Computed values

Within HSE06, TlPF6 [P63/mmc] is found to have a theoretical band gap Eg of 7.06 eV. Within r2SCAN+rVV10, AsBiCsZn [I4/mmm] is found to have a theoretical band gap Eg of 0.00 eV. Within HSE06, O9Re2Zn2 [C2/m] is found to have a theoretical band gap Eg of 2.87 eV. Ca2Dy2N4NbO8TaTi2 [P1] was studied in HSE06 (remark: 4f levels left out), where its theoretical band gap Eg equals 2.68 eV. AsB2P [Pna2_1] was studied in HSE06, where its theoretical band gap Eg equals 1.81 eV. Within HSE06, BCNa [P6_3/mmc] is found to have a theoretical band gap Eg of 1.81 eV. Ag3Ge3P6SiSn [Cm] was studied in HSE06, where its theoretical band gap Eg equals 0.62 eV. Within HSE06, Cs2HgSnTe4 [I-42m] is found to have a theoretical band gap Eg of 1.44 eV.